DFT results

ωB97M-V/SMD//B3LYP-D4 with 12 explicit outer waters plus a DLPNO-CCSD(T) correction found without them gives the aqueous equilibrium [MoO3(H3SiO4)]⁻ + H4SiO4 ⇌ [MoO2(H3SiO4)2(OH)]⁻ (ligand, in any protonation state: silicate) (remark: not checked against measurements, and ωB97M-V/SMD's mean absolute error on binding constants is 1.8 log units) a decimal logarithm of the equilibrium constant K at 25 °C of -5.0.

rev-vdW-DF2//r²SCAN+rVV10 gives atomic Cl adsorbed on amorphous HfO2 with 6.7 F per nm² (at an adsorbate coverage of 0.84 per square nanometre) (remark: not checked against measurements; one small patch, and a learned potential made the glass; the surface is metastable, as it has a lower form) an adsorption energy E_ads (negative = exothermic) of -1.26 eV and a binding energy relative to ½ Cl2 (negative = more stable than ½ Cl2) of 0.15 eV.

r²SCAN+rVV10 gives a single Os adatom on 1L-MoS2 (remark: this method missed its lab check on barriers) a ΔE_hop, easy direction of 1.462 eV.

LAK predicts that Al on Si's site in a stack of amorphous SiO2 between Ru(0001) electrodes with 1.1 more O per nm² (10.3 Å from the electrode's outer plane at interface 1, in the amorphous SiO2, at a site bonded to 4 O, 10.5×10¹³ per cm²) (remark: one site in one model; a lone defect's would differ; not checked against measurements) has a formation energy at the electrode's Fermi level (against fcc Al and Si) of 0.91 eV.